Within harmonic transition-state theory on optB88-vdW//rev-vdW-DF2, the reaction Ru(C6H6)* → Ru(cyclo[CCHCHCHCHCH])* + H* on Ru(10-11) (remark: the same calculation in rev-vdW-DF2 missed its lab check on barriers) is found to have a log10 of the forward rate constant in s⁻¹ (200 °C) of 5.3, a log10 of the forward rate constant in s⁻¹ (300 °C) of 6.7, a log10 of the forward rate constant in s⁻¹ (400 °C) of 7.7 and a log10 of the backward rate constant in s⁻¹ (300 °C, per site at unit coverages) of 3.7.

Within harmonic transition-state theory on optB88-vdW//rev-vdW-DF2, the bond scission of adsorbed MoCl2 that gives MoCl* and Cl* on molybdenum (321) (remark: the same calculation in rev-vdW-DF2 missed its lab check on barriers) is found to have a log10 of the forward rate constant in s⁻¹ (200 °C) of 11.2, a log10 of the forward rate constant in s⁻¹ (300 °C) of 11.5, a log10 of the forward rate constant in s⁻¹ (400 °C) of 11.7 and a log10 of the backward rate constant in s⁻¹ (300 °C, per site at unit coverages) of 8.3.